Computed values

| crystal | space group | functional | remark | ΔE$_{f}$ [eV per atom] |
|---|---|---|---|---|
| HfGaSe | P4/nmm | optB86b-vdW | - | -0.90 |
| In$_{6}$Sb$_{3}$Te$_{2}$Se | C2/m | TPSS | doubtful: it includes the strain energy of another functional's geometry | -0.18 |